## CoCu$_{3}$ (Cmcm, orthorhombic)
PBE results
net moment: 0.40 μB/atom

## In$_{4}$Ga$_{2}$Se$_{5}$S (Cm, monoclinic)
PBE+D3(BJ) results
volume: 27.0 Å³/atom

## SnSiO$_{4}$(001) surface (P-42$_{1}$m, tetragonal), t$_{film}$ = 11.9 Å
MACE-MPA-0 (machine-learned potential) results
surface energy: 2.25 J/m2

## AlCu, (100) film, about 9 Å thick, with Ni for the outermost Al
PBE results
work function: 4.18 eV